| formula | system | theory | remark | ΔE_mix vs. isostructural 2D Bi₂BrI₅ and 2D Bi₂BrCl₅ [meV atom⁻¹] |
|---|---|---|---|---|
| Bi₂BrI₂Cl₃ | sheet | PBE+D3(BJ) | doubtful: it includes the strain energy of another functional's geometry | 6.573 |